{"formula": "H interstitial in amorphous InGaZnO₄ (cooling rate 3 K/ps)", "case": "independent structural model 3 with 168 atoms", "xc": "HSE06 (relaxed in HSE06) + transition-state theory with r²SCAN prefactors", "remark": "a learned potential made the glass; the activation energy is too high, to judge by measurements", "Ea from an Arrhenius fit of the defect diffusivity over 100–400 °C, charge state +1 [eV]": 1.09, "log10 of the diffusion pre-exponential factor D0 in cm²/s, charge state +1, 100 to 400 °C": -2.0}